Calculated properties

[HISS] Zn on Si's site near the interface of amorphous SiO2 on amorphous InGaZnO4, 0.5 Å into the amorphous SiO2 from interface 2, at a site bonded to 4 O (remark: one site in one model; includes a wider rearrangement of the stack; not converged with the cell's size; the same calculation in HSE06 missed its lab check): E(-1/-2) − EV, with EV of amorphous InGaZnO4 = 2.01 eV